Computed values

Within SOGGA11, AgCuScAlS4 (I-4) (remark: doubtful: it includes the strain energy of another functional's geometry) is found to have a mixing enthalpy with respect to I-42m AgCuAl2S4 and I-42m AgCuSc2S4 of -11.06 meV/atom.